First-principles data

crystal  system  theory  remark  longest titanium-chlorine bond length in the adsorbate [angstrom]
TiCl₄ adsorbed on the Al-terminated Al₃Ti(110) surface precovered with 17.1 Al atoms/nm²  supercell area of 1.4 nm²  rev-vdW-DF2  includes a transfer of charge that depends on the cell, and is probably overstated  2.23